Calculated properties

A neutral Ta antisite on the Ti site (TaTi) (6-fold site) in Ti3TaC2 (P63/mmc, No. 194) (48-atom cell) was studied in PBEsol, where its electronic density of states near the Fermi level (within about 0.4 eV) equals 0.596 states/eV per atom. Zn replacing Ga (ZnGa) (site 1 of 3) in Y2Cu3InGa4 (C222, No. 21) (1 in 12) was studied in HSE06, where its electronic density of states near the Fermi level (within about 0.4 eV) equals 0.327 states/eV per atom. Ag replacing Zn (AgZn) in Sc4Ru2ZnGa (R-3m, No. 166) (1 in 4) was studied in HSE12, where its electronic density of states near the Fermi level (within about 0.4 eV) equals 0.381 states/eV per atom. Within TASK, S replacing Se (S_Se) (site 4 of 5) in Hf3V2Se10 (P-1, No. 2) (1 in 20) (remark: doubtful: the cells may differ in a second way, such as a distortion that only some of them made, so their differences needn't come from the stated change) is found to have an electronic density of states near the Fermi level (within about 0.4 eV) of 0.371 states/eV per atom, a spin polarization near the Fermi level of 65.74 %, a net μ_spin per cell of 4.327 Bohr magnetons and a largest local spin magnetic moment μ_spin of 1.797 Bohr magnetons. Within HSEsol, Ir replacing Cr (IrCr) in C15 NbCr2 (Fd-3m, No. 227) (1 in 16) is found to have an electronic density of states near the Fermi level (within about 0.4 eV) of 0.788 states/eV per atom. Within PBEsol, Ti2Ir2NiCuAl2 (P-4m2) is found to have an electronic density of states near the Fermi level (within about 0.4 eV) of 0.707 states/eV per atom. Within PBEsol, VPdS2 (P-6m2, No. 187) is found to have an electronic density of states near the Fermi level (within about 0.4 eV) of 0.557 states/eV per atom. MAX-phase niobium gallium carbide was studied in HSEsol, where its electronic density of states near the Fermi level (within about 0.4 eV) equals 0.308 states/eV per atom. Sc3P2 (Pnma, No. 62) was studied in r2SCAN, where its electronic density of states near the Fermi level (within about 0.4 eV) equals 0.676 states/eV per atom. Within rev-vdW-DF2, Au replacing Rh (AuRh) (site 1 of 2) in NbRh (Pmma, No. 51) (1 in 12) is found to have an electronic density of states near the Fermi level (within about 0.4 eV) of 0.857 states/eV per atom. Within HISS, dimagnesium silicide (P-62m, No. 189) is found to have an electronic density of states near the Fermi level (within about 0.4 eV) of 0.149 states/eV per atom. Within r2SCAN, Cu replacing Pt (CuPt) (next to 3 Al and 5 Ru) in Ru3Pt4NiAl4 (Cm, No. 8) (1 in 12) is found to have an electronic density of states near the Fermi level (within about 0.4 eV) of 0.664 states/eV per atom. cubic titanous fluoride was studied in TM, where its electronic density of states near the Fermi level (within about 0.4 eV) equals 0.549 states/eV per atom, its spin polarization near the Fermi level equals 98.05 % and its largest local spin magnetic moment μ_spin equals 0.914 Bohr magnetons. YFeGe2 (R-3m, No. 166) was studied in optB86b-vdW (remark: not the ground state), where its electronic density of states near the Fermi level (within about 0.4 eV) equals 0.817 states/eV per atom, its spin polarization near the Fermi level equals -38.51 % and its largest local spin magnetic moment μ_spin equals 1.388 Bohr magnetons. A neutral vacancy on the W sublattice (VW) (site 1 of 3) in ordered Ta0.5Nb0.5W3 (Cmmm, No. 65) (32-atom cell) was studied in r2SCAN, where its electronic density of states near the Fermi level (within about 0.4 eV) equals 0.502 states/eV per atom. Ga substituting for Zn (next to 8 Mg and 4 Zn) in Mg5Zn3 (C2/m) (1 in 12) was studied in TM, where its electronic density of states near the Fermi level (within about 0.4 eV) equals 0.328 states/eV per atom. Within r2SCAN, Bi substituting for Cu in Sr2CuO3 (Immm) (1 in 5) (remark: doubtful: the average over energy may be far from the value at the Fermi level itself, and can even change the other way) is found to have an electronic density of states near the Fermi level (within about 0.4 eV) of 0.151 states/eV per atom. A neutral Zr antisite on the Hf site (ZrHf) in ordered CaHf0.5Zr0.5Sb2 (P2/m, No. 10) (32-atom cell) was studied in WC, where its electronic density of states near the Fermi level (within about 0.4 eV) equals 0.278 states/eV per atom. Within r2SCAN+SOC, Ti12AgZn3 (P4/mmm, No. 123) is found to have an electronic density of states near the Fermi level (within about 0.4 eV) of 1.229 states/eV per atom. Nb substituting for Pt in Pt (Fm-3m) (12.5% Nb) was studied in MS1, where its electronic density of states near the Fermi level (within about 0.4 eV) equals 0.918 states/eV per atom. Na3B20 (P2/m, No. 10) was studied in r2SCAN+rVV10, where its electronic density of states near the Fermi level (within about 0.4 eV) equals 0.085 states/eV per atom. Pb replacing Pt (PbPt) in Y8Pt3PSe4 (R-3m, No. 166) (1 in 6) was studied in MS-PBEl, where its electronic density of states near the Fermi level (within about 0.4 eV) equals 0.573 states/eV per atom. ZrIr2Ni (P4/mmm, No. 123) was studied in HSE06, where its electronic density of states near the Fermi level (within about 0.4 eV) equals 0.579 states/eV per atom. Cd replacing In (CdIn) (6-fold site) in LaPdIn4 (P21/m, No. 11) (1 in 16) was studied in rev-vdW-DF2, where its electronic density of states near the Fermi level (within about 0.4 eV) equals 0.364 states/eV per atom. Within r2SCAN, TiMoS2Se2 (Pm, No. 6) is found to have an electronic density of states near the Fermi level (within about 0.4 eV) of 0.224 states/eV per atom. Ge substituting for Si (6-fold site) in Ni3Si4 (R-3m) (1 in 16) was studied in PBEsol, where its electronic density of states near the Fermi level (within about 0.4 eV) equals 0.316 states/eV per atom. Within OFR2, Ag replacing Au (AgAu) (site 2 of 2) in Sc5ZrAu4 (P4/mmm, No. 123) (1 in 16) is found to have an electronic density of states near the Fermi level (within about 0.4 eV) of 0.899 states/eV per atom. Sn replacing Si (SnSi) (9-fold site) in LaPd6Si4 (P-6m2, No. 187) (1 in 12) was studied in TM, where its electronic density of states near the Fermi level (within about 0.4 eV) equals 0.459 states/eV per atom. Within HSEsol, a neutral vacancy on the Mo sublattice (VMo) in HfZrMoZn (F-43m, No. 216) (32-atom cell) is found to have an electronic density of states near the Fermi level (within about 0.4 eV) of 0.649 states/eV per atom. Within SOGGA, Hf substituting for Ba in BaAu3Si (C2/m) (1 in 6) is found to have an electronic density of states near the Fermi level (within about 0.4 eV) of 0.386 states/eV per atom. Within LDA, Nb2WSiGe (Pmc21) is found to have an electronic density of states near the Fermi level (within about 0.4 eV) of 0.598 states/eV per atom and an excess enthalpy over a mechanical mixture of P4/mbm Nb2WSi2 and P4/mbm Nb2WGe2 of 1.113 meV/atom. Te replacing As (TeAs) in MgNi2AsO6 (R3, No. 146) (1 in 4) was studied in PBEsol, where its electronic density of states near the Fermi level (within about 0.4 eV) equals 0.252 states/eV per atom, its spin polarization near the Fermi level equals 66.38 %, its net μ_spin per cell equals 13 Bohr magnetons and its largest local spin magnetic moment μ_spin equals 1.431 Bohr magnetons.